Calculated properties

Within GGA-PBEsol, vacancies created by randomly removing Al atoms in Al1 Sc2 (space group P6_3/mmc) (5.9 defects per 100 lattice sites, i.e. 18% of the Al sublattice) (remark: many defects may have changed form on relaxing) is found to have a typical nearest-neighbor distance d(Al–Al) of 4.01 Å, a typical separation of Al from its nearest Sc neighbour of 2.80 Å and a typical nearest-neighbor distance d(Sc–Sc) of 3.03 Å.